Within HSE06, the (010) surface of TiSnSb [Fddd] (12.1 Å film) is found to have an electron work function of 4.03 eV.
Within r2SCAN, the Co1 Fe1 Ni4(1 1 0) surface [Pmm2, #25] (8.0 Å film) is found to have an electron work function of 4.97 eV.
The (110) surface of Hf2MnRh [Fm-3m] (11.2 Å film) was studied in HSE06 (remark: doubtful), where its electron work function equals 4.13 eV.
the Au2 Ba3 Ge4(1 1 0) surface [C2/m, #12] (8.3 Å film) was studied in HSE06, where its electron work function equals 3.08 eV.